{"compound": "amorphous SiO2 with 4.1 OH per nm²", "system": "band of the Si-O stretch of OH bonded to Si (3 modes per cell) at the reacting site before the step O-H* + O-Hf(OH)3* → (O)2Hf(OH)2* + H2O (earlier: HfCl4 binds at O-H and loses Cl as HCl, then H2O replaces the grafted group's Cl with OH, releasing HCl (three times)), 1.5 nm² cell", "method": "r2SCAN+rVV10", "remark": "not checked against measurements; one small patch, and a learned potential made the glass", "infrared intensity (per cell, field normal to the surface) [km/mol]": 78}